{"compound": "NiPt₂Fe", "space_group": "P4/mmm", "system": "uniaxial strain ε = -2.25% along [001]", "method": "HSEsol", "magnetic moment [μB per atom]": 1.42}
{"compound": "VZrI₆", "space_group": "P-31m", "system": "pressure: 2 GPa", "method": "PBEsol0", "remark": "not the ground state", "largest spin moment on one atom [μB]": 2.683}
{"compound": "GaAlAs2", "space_group": "P3m1", "system": "+1% biaxial strain in the (0001) plane", "observed": "unstrained Al0.5Ga0.5As (alloy, F-43m): thermal conductivity = 11 W/(m K) (alloy)", "method": "r2SCAN", "remark": "doubtful: two programs disagree under PBEsol", "lattice thermal conductivity along the c axis at 300 K [W/(m K)]": 35.06}
{"compound": "BeNaP", "space_group": "P4/nmm", "method": "HSE06", "volume [Å³ per atom]": 15.6}
{"compound": "In₄P₃Bi", "space_group": "Amm2", "system": "cell parameters taken from In₄As₃Bi", "method": "r2SCAN", "mean distance to the nearest neighbour [Å]": 2.665, "mean distance from the P site to its 4 nearest neighbours [Å]": 2.670}
{"compound": "Sc2SnSiO7", "space_group": "Cm", "system": "on the lattice of Sc2SnGeO7", "method": "RS-DDH", "calculated band gap [eV]": 6.66}
{"compound": "Si₇C", "space_group": "P-4m2", "system": "+0.5% equibiaxial strain in (001)", "method": "CHGNet 0.3.0 (machine-learned potential)", "remark": "doubtful: it relaxed to a cell whose proportions differ from the given one's by over 8%", "volume [Å³ per atom]": 16.9}
{"compound": "TiHf₂Se₅S", "space_group": "Cm", "method": "r2SCAN+D3(BJ)", "calculated band gap [eV]": 0.31}
{"compound": "magnesium boron nitride (Mg₃BN₃)", "space_group": "P4/mmm", "method": "r2SCAN", "remark": "doubtful", "lattice thermal conductivity along the c axis at 300 K [W/(m K)]": 11.84}
{"compound": "Ta4GaGeC2", "space_group": "P-6m2", "method": "r2SCAN", "density [g/cm³]": 13.04, "mean distance to the nearest neighbour [Å]": 2.327, "lattice constant a [Å]": 3.187, "lattice constant c [Å]": 12.89, "mean distance from the Ge site to its 12 nearest neighbours [Å]": 2.940}
{"compound": "AuBaAs", "space_group": "P-6m2", "method": "HSE12", "volume [Å³ per atom]": 27.5}
{"compound": "PdRh", "space_group": "I4₁/amd", "method": "PET-OMat-S (machine-learned potential)", "remark": "without LO-TO splitting", "highest zone-center phonon [cm⁻¹]": 226}